{"compound": "gaseous SiF3I", "system": "name: trifluoroiodosilane", "method": "ωB97M-V//ωB97X-D3(BJ)", "vertical ionization energy [eV]": 10.69, "adiabatic ionization energy [eV]": 10.27}
{"compound": "the gas-phase dissociative electron attachment e⁻ + CuF(dmap) → CuF + dmap⁻", "system": "dmap: 1-dimethylamino-2-propoxo", "method": "B2GP-PLYP-D3(BJ)//ωB97X-D3(BJ)", "remark": "not checked against measurements", "thermochemical threshold energy at 0 K [eV]": 1.19}
{"compound": "2H-MoSe2", "space_group": "P63/mmc", "system": "W on Mo's site", "method": "DD-RSH-CAM", "remark": "a further charge may be stable", "only stable charge [e]": 0.00}
{"compound": "hydrogenated amorphous silicon carbide (a-SiC:H, 42 at.% H, Si40C44H60 cell)", "system": "one N2 molecule, TS, bottleneck of a single cell, ring of 9 Si + 9 C, center 1.51 Å from nearest unperturbed host atom, min. contact N–H 1.86 Å", "method": "r2SCAN+rVV10", "remark": "the glass is a bond-switching model; the top is approximate, as no saddle converged", "harmonic wavenumber of the guest with the glass held still (highest mode) [cm-1]": 2430, "harmonic wavenumber of the guest with the glass held still (2nd highest mode) [cm-1]": 320, "harmonic wavenumber of the guest with the glass held still (3rd highest mode) [cm-1]": 290, "harmonic wavenumber of the guest with the glass held still (4th highest mode) [cm-1]": 220, "harmonic wavenumber of the guest with the glass held still (5th highest mode) [cm-1]": 170}
{"compound": "CCO adsorbed on Pt(111)", "method": "RPBE//rev-vdW-DF2", "remark": "the same calculation in rev-vdW-DF2 missed its lab check", "formation energy (against CH4(g), H2O(g) and H2(g)) [eV]": 3.68}
{"compound": "Ga–Rh pair (neutral atoms, isolated)", "system": "state: lowest found, energy reference: free atoms", "method": "scalar-relativistic CCSD(T)", "remark": "not checked against measurements", "interaction energy (0.8 Å apart) [eV]": 374.4, "interaction energy (0.9 Å apart) [eV]": 233.5, "interaction energy (1 Å apart) [eV]": 147.3, "interaction energy (1.1 Å apart) [eV]": 92.93, "interaction energy (1.2 Å apart) [eV]": 57.74, "interaction energy (1.3 Å apart) [eV]": 34.94}
{"compound": "conversion of H2O and GeF(SiH3)3 to GeF(OH)(SiH3)2 and SiH4 in an aqueous medium", "system": "undissociated solutes at 1 mol L⁻¹ in pure water, no explicit solvent molecules", "method": "r2SCAN-D4/SMD//B3LYP-D4", "remark": "checked against only a few measurements", "Gibbs energy of reaction at 25 °C [kJ/mol]": -22.1}
{"compound": "amorphous In-Zn oxide (In:Zn = 1:5)", "system": "Zn atom (bonded to 4 O; 3.73 Å from the defect) at an O vacancy (charge +2; the missing O was bonded to 4 Zn; nearest metals Zn at 2.1 Å, Zn at 2.5 Å, Zn at 2.6 Å, Zn at 2.7 Å and Zn at 3.7 Å)", "method": "r2SCAN", "remark": "not checked against measurements; a learned potential made the glass; includes a lasting rearrangement of the glass; without the cell's charged background, about 0.2 eV higher per unit of positive charge; with the core hole its sign may differ", "initial-state Zn 1s binding-energy shift (relative to its element's mean in the defect-free film) [eV]": 0.04, "initial-state Zn 1s binding-energy shift (relative to the same atom without the defect) [eV]": 0.16}
{"compound": "gas-phase dissociative ionization e⁻ + GeCl2(NMe2) → GeCl(NMe2)⁺ + Cl + 2 e⁻", "method": "B2GP-PLYP-D3(BJ)//ωB97X-D3(BJ)", "remark": "not checked against measurements", "thermochemical threshold energy at 0 K [eV]": 10.35}
{"compound": "La–Ti co-doped polar o-phase HfO2 (Pca2_1) with La on 12.5% and Ti on 6.25% of cation sites, compensated by vacancies on 3.12% of O sites", "system": "stress-free, one Hf26La4Ti2O62 SQS, monodomain, 1 = long axis, 3 = polarization direction with fluorite as the nonpolar reference", "method": "r2SCAN+rVV10", "remark": "not checked against measurements; the polar phase is strongly distorted", "elastic constant C44 [GPa]": 73, "elastic constant C55 [GPa]": 39, "elastic constant C66 [GPa]": 82}
{"compound": "amorphous HfO2 with 6.7 OH/nm²", "system": "reaction [C4H9S]* + HfCp2Me2 → Me* + [C4H9S]Hf(C5H5)2Me (HfCp2Me2 = bis(cyclopentadienyl)dimethylhafnium) at a full inhibitor layer of butanethiol (bound by BuSH + OH* → C4H9S* + H2O; 3.3 per nm²), cell footprint 1.19 nm²", "method": "optB88-vdW//r2SCAN+rVV10", "remark": "not checked against measurements; an unconfirmed saddle; one patch of a glass that a learned potential made", "transition-state energy (relative to the separated reactants) [eV]": 0.29, "activation barrier (from the adsorbed state) [eV]": 1.22}
{"compound": "the gas-phase dissociative ionization e⁻ + ZnCl(NMe2) → ZnCl + NMe2⁺ + 2 e⁻", "method": "CCSD(T)//ωB97X-D3(BJ)", "remark": "not checked against measurements; a ground state's spin is unsure; the ion is taken intact, though it has a lower isomer", "thermochemical threshold energy at 0 K [eV]": 12.03}
{"compound": "Re(0001) at a terrace loading of 1.0 F/nm²", "system": "etch step *ReF3 + *F → ReF4(g) (the Re is an adatom, and takes F from the terrace), simulation cell with a 1.05 nm² cross-section parallel to the surface", "method": "transition-state theory on RPBE//r2SCAN+rVV10", "remark": "not checked against measurements; a higher saddle may lie on the way; the products lie above the transition state", "log10 of the rate constant of crossing the barrier in s⁻¹ (25 °C)": 0.6, "log10 of the rate constant of crossing the barrier in s⁻¹ (250 °C)": 5.9, "log10 of the rate constant of crossing the barrier in s⁻¹ (600 °C)": 8.7}
{"compound": "gas-phase ion-pair formation e⁻ + Ge(OH)(OiPr) → Ge(OiPr)⁺ + OH⁻ + e⁻", "method": "B2GP-PLYP-D3(BJ)//ωB97X-D3(BJ)", "remark": "not checked against measurements", "thermochemical threshold energy at 0 K [eV]": 8.97}
{"compound": "D022 Al3Nb(112) / 2.4 O atoms per nm² / D022 Al3Nb(112) junction", "system": "lower layer first, close-packed directions parallel, aligned electrodes", "method": "LAK + Landauer transport", "remark": "the same calculation in r2SCAN missed its lab check on sharp joins of pure metals; an idealized interface; sensitive to the cell, as the crystal has few channels", "specific resistance [fΩ m²]": 8.05, "mean electron reflection probability [%]": 43.4, "Landauer conductance per area [×10¹⁵ S/m²]": 0.05396}
{"compound": "aqueous oxidation of the Si-Si bond of Si(SiH3)(SnH3)(OH)-SiH3 (a cluster model of SiGeSn) by HO2⁻", "system": "reactants plus 3 explicit H2O, etchant conc. 1 M, multistep oxidative route", "method": "PBE0-D3(BJ)/SMD//B3LYP-D4", "remark": "this method missed its lab check; the change with temperature is unreliable; a lower path may exist", "log10 of the Eyring rate per bond in s⁻¹ (80 °C, 1 mol/L of etchant)": 5.4}
{"compound": "β-Si3N4 (0001) slab with 6.0 surface NH2 and 6.0 surface NH per square nanometer", "system": "etch step (*N)Si(OH)3 + H2O(g) → *NH + Si(OH)4(g) (H2O breaking the last Si-N back bond; once the site has reacted with 2 H2O), simulation cell with a 1.50 nm² cross-section parallel to the surface", "method": "HSE06-D3(BJ)//r2SCAN+rVV10", "remark": "not checked against measurements", "adsorption energy before reaction (negative if bound) [eV]": -0.53, "reaction energy (from the separated reactants to the separated products) [eV]": 0.02, "reaction energy (from the separated reactants to the adsorbed products, before desorption) [eV]": -1.22, "desorption energy of the gaseous product [eV]": 1.24}
{"compound": "Al–Si co-doped polar o-phase HfO2 (Pca2_1) with Al on 6.25% and Si on 3.12% of cation sites, compensated by vacancies on 1.56% of O sites", "system": "stress-free, one Hf29Al2SiO63 SQS, monodomain, 1 = long axis, 3 = polarization direction with fluorite as the nonpolar reference", "method": "HSE06", "remark": "not checked against measurements; the polar phase is strongly distorted", "piezoelectric constant e33 [C/m²]": -1.70, "piezoelectric constant e31 [C/m²]": -2.22, "piezoelectric constant e32 [C/m²]": -1.43, "piezoelectric constant e15 [C/m²]": -0.50, "piezoelectric constant e24 [C/m²]": 0.74}
{"compound": "SiH3(ads) → SiH2(ads) + H(ads) on Si-terminated Mo3Si(110)", "method": "optB88-vdW//rev-vdW-DF2", "remark": "the same calculation in rev-vdW-DF2 missed its lab check", "activation barrier from the adsorbed reactant [eV]": 0.10}
{"compound": "4H-carborundum", "space_group": "P63mc, hexagonal", "system": "diffusion of silicon-site phosphorus via silicon vacancies, path: the lowest for long-range travel within one plane, charge +1", "method": "r2SCAN", "remark": "a change of spin could lower the barrier; a rival form or path lies close; not checked against measurements", "lowest principal value of the saddle's elastic dipole less the ground state's orientation average (positive if it expands the crystal) [eV]": 1.9, "middle principal value of the saddle's elastic dipole less the ground state's orientation average (positive if it expands the crystal) [eV]": 20.8, "highest principal value of the saddle's elastic dipole less the ground state's orientation average (positive if it expands the crystal) [eV]": 30.0}
{"compound": "α-cristobalite SiO2(101) at a hydroxyl coverage of 4.9 nm⁻² (one OH per silanol Si)", "system": "reaction O-InMe2* + H → O-InMe(CH2)* + H2 (hydrogen abstraction by a radical; following O-H* + InMe3 → O-InMe2* + CH4; the grafted In is bonded to one O and one OH of the surface), calculated in a cell of 1.63 square nanometers", "method": "transition-state theory on HSE06-D3(BJ)//r2SCAN+rVV10", "remark": "not checked against measurements", "log10 of the rate of crossing the barrier in s⁻¹ (from the gas at 1 Torr, per free site, 100 °C)": 1.7, "log10 of the rate of crossing the barrier in s⁻¹ (from the gas at 1 Torr, per free site, 200 °C)": 2.5, "log10 of the rate of crossing the barrier in s⁻¹ (from the gas at 1 Torr, per free site, 300 °C)": 3.1, "log10 of the rate of crossing the barrier in s⁻¹ (from the gas at 1 Torr, per free site, 400 °C)": 3.6}
{"compound": "Mo adatom on free-standing monolayer h-BN", "method": "r2SCAN+rVV10 + SOC", "remark": "such values missed their lab check", "transition level above valence band (+1/0) [eV]": 0.98, "transition level relative to the vacuum level (+1/0) [eV]": -5.06}
{"compound": "process CaO(g) + e⁻ → Ca⁺(g) + O(g) + 2e⁻", "method": "ωB97M-V//ωB97X-D3(BJ)", "remark": "not checked against measurements", "thermochemical threshold energy at 0 K [eV]": 10.01}
{"compound": "F–Lu pair (neutral atoms, isolated)", "system": "lowest electronic state found, head-on collision, vs. center-of-mass energy", "method": "scalar-relativistic Hartree-Fock", "remark": "not checked against measurements", "distance of closest approach (at 1000 eV) [Å]": 0.4881, "distance of closest approach (at 3000 eV) [Å]": 0.334}